We ran r²SCAN+U shifted to the HSE06 gap on MgZn2Ti3O8 (C2/m) and found that its refractive index at 589 nm (along b) is 2.59, its refractive index at 589 nm (at 18° from a) is 2.70 and its refractive index at 589 nm (at 16° from c) is 2.03.
We ran r²SCAN on tetragonal Bi₃Rh₄La₂Sb (#115) and found that its nearest neighbours (Rh–Bi) is 2.65 Å, its nearest neighbours (Rh–Sb) is 2.65 Å and its nearest neighbours (La–Rh) is 3.51 Å.
We ran r²SCAN+rVV10 on rhombohedral IrSr₂Si (#160) and found that its electrons per atom (filled shells, Ir 5d) is 8.4, its band centre from the Fermi level (filled shells, Ir 5d) is -2.84 eV, its electrons per atom (filled shells, Si 3p) is 3.2 and its band centre from the Fermi level (filled shells, Si 3p) is -3.30 eV.
We ran r²SCAN on orthorhombic PtNiMo₂ (#59) and found that its field gradient Vzz (Mo) is -5.52 ×10²¹ V/m², its field gradient's asymmetry (Mo) is 0.81, its quadrupole coupling size (Mo) is 2.94 MHz, its highest NQR line (Mo) is 0.802 MHz, its field gradient Vzz (Ni) is -0.55 ×10²¹ V/m² and its field gradient's asymmetry (Ni) is 0.13.
When tetragonal PtRh₅Mg₂B₂ (#127) is calculated with r²SCAN, the plasma frequency is 4.22 eV, the rms Fermi velocity is 3.54 ×10⁵ m/s, the resistivity times mean free path is 11.1 ×10⁻¹⁶ Ω m², the lowest plasma frequency is 2.64 eV, the highest plasma frequency is 6.30 eV and the resistivity times mean free path along best axis is 5.67 ×10⁻¹⁶ Ω m².
We ran r²SCAN on tetragonal Al₅AuNi₄ (#123) and found that its states at the Fermi level per eV per atom of its element (Ni 3d) is 0.41, its states at the Fermi level per eV per atom of its element (Au 5d) is 0.067 and its states at the Fermi level per eV per atom of its element (Al 3p) is 0.22.
When orthorhombic Sn₂Ga₇In (#65) is calculated with r²SCAN, the reflectance (450 nm) is 79 %, the reflectance (550 nm) is 82 %, the reflectance (633 nm) is 82 % and the reflectance (650 nm) is 82 %.
We ran r²SCAN+rVV10 on triclinic C₁₃H₁₁ClO₃S (#2) and found that its formation energy is -0.2 eV/atom.
We ran r²SCAN on rhombohedral U₃PtCs₂O₁₂ (#166) and found that its nearest neighbours (Pt–O) is 1.98 Å, its nearest neighbours (U–O) is 2.00 Å and its nearest neighbours (Cs–O) is 3.36 Å.
We ran r²SCAN+rVV10 on Cs2BaNp2S7 (I4/mmm) and found that its largest spin moment within a sphere is 2.26 μB.
When orthorhombic NbK₃Te₂S₂ (#42) is calculated with r²SCAN+rVV10, the calculated band gap is 1.6 eV.
When tetragonal ZnLa₂As₄ (#119) is calculated with r²SCAN, the resistivity times mean free path along worst axis is 669 ×10⁻¹⁶ Ω m².